Calculated properties

Compound; Symmetry; System; Theory; Remark; Result
amorphous InGaO_x (In/Ga = 1/1); -; "In atom (neighbours O at 2.14, 2.14, 2.15, 2.15 and 2.19 Å; nearest metal Ga at 3.02 Å; 7.16 Å from the defect) at an O vacancy holding one H (charge 0; as H on metal; the missing O was bonded to 1 In and 2 Ga; nearest metals Ga at 1.8 Å, In at 2.1 Å, Ga at 2.8 Å, In at 3.5 Å and Ga at 3.7 Å)"; HSE06 on r2SCAN geometries; "a learned potential made the glass; it may ionize in a larger cell; this form is never the stable one in HSE06"; "integrated s spin density within the atom's PAW sphere 0.003 electrons; on-site p spin magnetisation within the PAW radius 0.001 electrons; d-projected spin population within the atomic PAW sphere 0.000 electrons"
amorphous indium gallium zinc oxide with an atomic ratio of In:Ga:Zn = 3:1:1; -; "In atom (bonded to 4 O; 3.18 Å from the defect) at interstitial H (charge +1; as a hydroxyl; nearest metals In at 2.6 Å, Ga at 2.7 Å, In at 2.7 Å, In at 2.9 Å and In at 3.0 Å)"; DFT (r2SCAN); "not checked against measurements; a learned potential made the glass; without the cell's charged background, about 0.2 eV higher per unit of positive charge; with the core hole its sign may differ"; "initial-state In 1s core-level binding energy shift relative to the In average in the defect-free film 0.17 eV; initial-state ΔBE(In 1s) vs. the same atom without the defect 0.24 eV"
H/Ge(001)-(2×1), H-covered everywhere but the reaction site; -; "reaction Ga(C2H5)2* → GaH(C2H5)* + C2H4(g) (β-hydride elimination; the group's β H atom goes to the Ga atom that bore the alkyl) at the two atoms of one dimer (Ge-Ga(C2H5)2 and Ge-H), periodic surface cell, 2.56 nm²"; rev-vdW-DF2//r2SCAN+rVV10; not checked against measurements; "activation energy 1.31 eV; E_a,rev (from adsorbed products) 0.47 eV; energetic span δE, max(E_j − E_i) with state j after state i, desorption included 1.36 eV"
W2N; I41/amd; Sc on W's site; DFT (r2SCAN); -; "QTAIM atomic charge q(Sc) 1.53 e; local magnetic moment on Sc 0 μB; relaxation volume 3.1 Å³; minimum Sc-N distance 2.16 Å"